When Ni6Sn2Si [P-62m] is calculated with r2SCAN, the Ni-3d N(EF) per eV per Ni atom is 0.25, the Sn-5s N(EF) per eV per Sn atom is 0.039, the Sn-5p N(EF) per eV per Sn atom is 0.19 and the Si-3p N(EF) per eV per Si atom is 0.15.
We ran r2SCAN shifted to the HSE06 gap on orthorhombic Gd3GaS6 [Cmc2_1] and found that its direct absorption onset at α = 1 μm⁻¹ is 3.21 eV, its theoretical absorption onset energy minus bandgap is 0.17 eV, its direct absorption onset at α = 10 μm⁻¹ is 3.54 eV, its α at 589 nm (direct transitions only) is 0.00 per μm and its limiting efficiency of a 0.5-micrometre-thick solar cell based on the direct absorption spectrum is 2.7 %.
We ran r2SCAN on NiSn [P6/mmm] and found that its imaginary part of the interband dielectric function at 3 eV is 11 and its imaginary part of the interband dielectric function at 5 eV is 10.
When orthorhombic Sc3MgAg [Cmcm] is calculated with r2SCAN, the average net Bader charge per Mg atom is 0.01 e and the average net Bader charge per Ag atom is -2.72 e.
When cubic La2AgZn6 [Fm-3m] is calculated with r2SCAN, the shortest Ag–Zn bond length is 2.63 angstrom and the shortest La–Zn bond length is 3.22 angstrom.
When hexagonal SrPt6B2 [P6/mmm] is calculated with r2SCAN, the E_form is -0.61 eV per atom.
When HfNb5C4 [C2/m] is calculated with r2SCAN, the reflectance at 450 nm is 45 %, the reflectance at 550 nm is 50 %, the reflectance at 633 nm is 52 % and the reflectance at 650 nm is 52 %.
We ran r2SCAN+rVV10 on In2SnBi [P4/mmm] and found that its occupied Sn 5p band centre relative to EF is -3.02 eV, its number of 6s electrons per bismuth atom in filled states is 1.8, its occupied Bi 6s band centre relative to EF is -10.69 eV, its number of 6p electrons per bismuth atom in filled states is 3.0 and its occupied Bi 6p band centre relative to EF is -2.92 eV.